Al4GaN3O3 (#25) was studied in vdW-DF-cx, where its energy of mixing from Al5N3O3 and Ga5N3O3 in the Pmm2 structure equals -36.75 meV/atom.